{"compound": "sillenite bismuth silicon oxide", "system": "positive charge carriers (holes)", "method": "r2SCAN with spin–orbit coupling", "peak τ-scaled power factor σS²/τ at room temperature [×10¹⁰ W/(m K² s)]": 11, "peak τ-scaled power factor σS²/τ at 600 K [×10¹⁰ W/(m K² s)]": 18, "peak τ-scaled power factor σS²/τ at 900 K [×10¹⁰ W/(m K² s)]": 19}